Simulation summary

crystal & space group & method & result \\
\hline
orthorhombic cesium tetrabromozincate (Cs$_{2}$ZnBr$_{4}$) & Pnma & r2SCAN+rVV10 & electrons per atom (filled shells, Cs 5p) 6.0; band centre from the valence band top (filled shells, Cs 5p) -6.61 eV; electrons per atom (filled shells, Zn 3d) 10; band centre from the valence band top (filled shells, Zn 3d) -5.26 eV; electrons per atom (filled shells, Br 4p) 5.7; band centre from the valence band top (filled shells, Br 4p) -1.06 eV \\
hexagonal ZnPtMg & P$\bar{6}$2m & r2SCAN & mean Bader charge (Mg) 1.61 e; mean Bader charge (Pt) -1.90 e; mean Bader charge (Zn) 0.28 e \\